Calculations on lithium niobate (LiNbO3) (space group C2/m, No. 12) with PET-OMat-S (machine-learned potential) yield an energy relative to the R3c structure of 42.63 meV/atom.
With SCAN, we obtain for lithium tantalate (LiTaO3) (space group Cmcm, No. 63) (remark: doubtful: it includes the strain energy of another functional's geometry) an energy relative to the R3c structure of 192.7 meV/atom.